Simulation summary

Q: What does DFT-PBEsol give for As substituting for S in a sheet of GaSBr (12.5% As) (remark: doubtful)?
A: The total spin magnetic moment of the cell is 0.106 Bohr magnetons and the highest spin magnetic moment among all atomic sites is 0.016 Bohr magnetons.

Task: estimate the PW91 result for neutral H at an interstitial site in PbMg2S3O12 (P6_3/m) (36-atom host supercell).
Answer: total spin magnetic moment of the cell 1 Bohr magnetons and highest spin magnetic moment among all atomic sites 0.748 Bohr magnetons

Task: estimate the DFT-PBEsol result for In at the Si position (site 2 of 2) in LaSi2NbO8 (I-4m2) (1 of 8 replaced) (remark: doubtful: two programs disagree under PBEsol).
Answer: total spin magnetic moment of the cell 0.323 Bohr magnetons

Task: estimate the DFT (LDA) result for Ga at the Ge position (next to 1 S and 2 Se) in SnGe3SSe3 (Pm) (1 of 12 replaced).
Answer: total spin magnetic moment of the cell 0.999 Bohr magnetons and highest spin magnetic moment among all atomic sites 0.426 Bohr magnetons

Task: estimate the DFT-PBE result for F at the O position (4-fold site) in Sr2RuHfO6 (I4/m) (x_F = 16.7%).
Answer: total spin magnetic moment of the cell 1 Bohr magnetons and highest spin magnetic moment among all atomic sites 0.726 Bohr magnetons

Task: estimate the revPBE result for As at the S position in a sheet of zirconium disulfide (ZrS2) (with 12.5% arsenic and +1% equibiaxial strain in the sheet plane) (remark: doubtful: the moment doesn't fit the electron count, so bands are partly filled on this k-mesh).
Answer: total spin magnetic moment of the cell 0.750 Bohr magnetons and highest spin magnetic moment among all atomic sites 0.163 Bohr magnetons

Q: What does r2SCAN+D3(BJ) give for Zr at the Bi position in CuBiSCl2 (Cmcm) (x_Zr = 25%)?
A: The total spin magnetic moment of the cell is 1 Bohr magnetons and the highest spin magnetic moment among all atomic sites is 0.631 Bohr magnetons.

Task: estimate the DFT (LDA) result for Cu substituting for Mg in MgZnO2 (P-4m2) (1 in 8).
Answer: total spin magnetic moment of the cell 0.999 Bohr magnetons and highest spin magnetic moment among all atomic sites 0.549 Bohr magnetons

Q: What does DFT-PBEsol give for a neutral Ge vacancy in Ge3Si3N8 (P-6) (28-atom cell)?
A: The total spin magnetic moment of the cell is 3.938 Bohr magnetons and the highest spin magnetic moment among all atomic sites is 0.603 Bohr magnetons.

Q: What does DFT-HSE06 give for As at the Te position in wurtzite magnesium telluride (1 of 18 replaced) (remark: doubtful)?
A: The total spin magnetic moment of the cell is 1 Bohr magnetons.

Q: What does DFT (LDA) give for a neutral Ge-site vacancy in ordered Sn0.5Ge0.5O2 (Cmmm) (24-atom host supercell)?
A: The total spin magnetic moment of the cell is 3.967 Bohr magnetons and the highest spin magnetic moment among all atomic sites is 0.461 Bohr magnetons.

Q: What does DFT-PBE give for a neutral Y vacancy (6-fold site) in Y2SSe2 (P-6m2) (under -1% of biaxial strain in the (0001) plane (on the ordered crystal's own axes), 35-atom cell) (remark: doubtful)?
A: The total spin magnetic moment of the cell is 1.049 Bohr magnetons.

Task: estimate the DFT-r2SCAN result for Se at the Br position in CdSbS2Br (C2/m) (x_Se = 16.7%).
Answer: total spin magnetic moment of the cell 0.918 Bohr magnetons and highest spin magnetic moment among all atomic sites 0.163 Bohr magnetons

Task: estimate the rev-vdW-DF2 result for a neutral Mo-site vacancy (next to 3 S and 3 Te) in ordered MoS1.5Te0.5 (P3m1) (24-atom host supercell) (remark: doubtful: the moment doesn't fit the electron count, so bands are partly filled on this k-mesh).
Answer: total spin magnetic moment of the cell 0.673 Bohr magnetons and highest spin magnetic moment among all atomic sites 0.093 Bohr magnetons

Q: What does DFT-PBEsol give for a neutral Zr-site vacancy in zirconia (ZrO2) (Pnma) (24-atom host supercell)?
A: The total spin magnetic moment of the cell is 4 Bohr magnetons.

Q: What does DFT-PBE give for Fe substituting for Si in GeSiO4 (C2221) (1 in 4)?
A: The total spin magnetic moment of the cell is 4 Bohr magnetons and the highest spin magnetic moment among all atomic sites is 3.197 Bohr magnetons.

Task: estimate the DFT-HSE06 result for Bi at the Te position in Cd3S2Te (P3m1) (ε_biaxial = -3%, strain plane (0001) in the ordered-cell basis, doping level 1/4) (remark: doubtful).
Answer: total spin magnetic moment of the cell 0.014 Bohr magnetons and highest spin magnetic moment among all atomic sites 0.003 Bohr magnetons

Q: What does DFT-PBEsol give for a neutral Na-site vacancy in Na6MnCl8 (Fm-3m) (30-atom host supercell)?
A: The total spin magnetic moment of the cell is 9 Bohr magnetons and the highest spin magnetic moment among all atomic sites is 3.861 Bohr magnetons.

Q: What does rev-vdW-DF2 give for I at the Te position (next to 3 Sc) in Sc2Ge2Te5 (P-3m1) (1 of 20 replaced) (remark: doubtful)?
A: The total spin magnetic moment of the cell is 0.166 Bohr magnetons and the highest spin magnetic moment among all atomic sites is 0.027 Bohr magnetons.

Task: estimate the DFT-PBE result for Pb substituting for Al in GaAlB4N6 (Cm) (1 in 6).
Answer: total spin magnetic moment of the cell 1 Bohr magnetons and highest spin magnetic moment among all atomic sites 0.199 Bohr magnetons

Q: What does DFT-PBEsol give for Cl substituting for O (site 5 of 5) in Ag2Nb4O11 (R3c) (1 in 22) (remark: doubtful)?
A: The total spin magnetic moment of the cell is 0.472 Bohr magnetons and the highest spin magnetic moment among all atomic sites is 0.092 Bohr magnetons.

Task: estimate the DFT-r2SCAN result for In substituting for Pb (5-fold site) in Pb2SO5 (C2/m) (12.5% In).
Answer: total spin magnetic moment of the cell 1 Bohr magnetons and highest spin magnetic moment among all atomic sites 0.440 Bohr magnetons

Task: estimate the DFT-PBEsol result for Si substituting for B in LiBO2 (I-42d) (1 in 8).
Answer: total spin magnetic moment of the cell 0.968 Bohr magnetons and highest spin magnetic moment among all atomic sites 0.110 Bohr magnetons

Task: estimate the DFT-PBE result for Bi substituting for Pb in rock-salt PbSe (Fm-3m) (12.5% Bi) (remark: doubtful).
Answer: total spin magnetic moment of the cell 0.102 Bohr magnetons and highest spin magnetic moment among all atomic sites 0.025 Bohr magnetons